1. Co5Pd in P-3m1: CHGNet 0.3.0 (machine-learned potential) softest optical mode frequency at q = 0 (negative if unstable) -62.72 cm-1
2. Cs2Te5 in C2/m: r²SCAN average volume per atom 43.7 Å³ per atom